* elpasolite Cs2NaYCl6: HSE06 hybrid DFT computed minimum direct energy gap 6.56 eV, density 3.07 g cm⁻³, E_hull (compound itself excluded from the hull) -21 meV per atom
* Rb2TlSb3 in R3m: HSE06 hybrid DFT computed minimum direct energy gap 1.02 eV
* RaBaPb in Pm: HSE06 hybrid DFT computed minimum direct energy gap 0.19 eV
* triclinic SO3I2Cl in P-1, #2: HSE06+D3 computed minimum direct energy gap 1.35 eV, density 3.89 g cm⁻³, E_hull (compound itself excluded from the hull) 59 meV per atom